First-principles data

Q: What does PBE0@PBE give for ordered Hg0.25Zn0.75Se (space group #156)?
A: The computed minimum direct band gap is 1.820 eV.

Task: estimate the PBE0@PBE result for ordered WSe1.5Te0.5 (space group #156) (+0.5% biaxial strain in the (0001) plane).
Answer: computed minimum direct band gap 2.318 eV